Calculated properties

## intermetallic PdPtCuZn [No. 123]
r²SCAN results
G: 62 GPa
Young modulus: 168 GPa

## HfFe2Si2 (hafnium iron silicide) [No. 57]
GGA-PBE results
G: 100 GPa
Young modulus: 255 GPa

## AgZr3Te6 [R-3]
r2SCAN+rVV10 results
G: 25 GPa
Young modulus: 63 GPa

## V2ReO6 [P-31m]
r²SCAN results
G: 127 GPa
Young modulus: 330 GPa

## intermetallic ZrNb3 [No. 225]
r²SCAN results
G: 18 GPa
Young modulus: 52 GPa
measured: Nb0.75Zr0.25 (alloy): Young's modulus = 77.2 GPa (polycrystal, 77 K, 0.25 mm wire)

## Cs3OI [P63/mmc]
r2SCAN+rVV10 results
G: 7 GPa
Young modulus: 18 GPa

## RbRu2As2 (rubidium ruthenium arsenide) [No. 139]
r²SCAN results
G: 23 GPa
Young modulus: 60 GPa

## NaCoPt2O6 [R3]
r²SCAN results
G: 34 GPa
Young modulus: 88 GPa